[r²SCAN] B2 VRu, substitutional Mn on the vanadium site (Mn_V), 6.25% Mn: spin polarization around the Fermi energy = 56.02 %, net μ_spin per cell = 15.27 μ_B, maximum local spin moment = 3.884 μ_B
[GGA-PBEsol] Sn2PtS5Se, neutral Sn vacancy (V_Sn) (next to 6 S) in a sheet, 27-atom cell (remark: doubtful): conduction band minimum below the vacuum level = 4.61 eV
[LDA] Hf4Ni3P8 [P-4m2], substitutional Te on the P site (Te_P) (site 3 of 4), 12.5% Te: D(E) averaged from about 0.4 eV below to about 0.4 eV above E_F = 0.400 states/eV per atom
[HSE] Sr4PSe2 [P21/m], substitutional C on the P site (C_P), 1 in 4: substitution energy E_sub = 4.55 eV
[GGA-PBEsol] AlB2N3 [Pm], substitutional C on the N site (C_N) (site 4 of 6), 1 in 36 (remark: doubtful: the cell isn't fully relaxed): substitution energy E_sub = 3.78 eV
[r2SCAN+D3(BJ)-ATM] ScAsSe [Pnma], (001) slab, 18.1 Å film: conduction band minimum below the vacuum level = 4.61 eV
[r²SCAN] Ba2LaNbO6 [R-3]: lattice constant a = 6.155 angstrom, cell length c = 14.79 angstrom
[LDA (VWN)] BaAg2 [P6/mmm], (11-20) surface, 14.4 Å film: calculated energy gap = 0.00 eV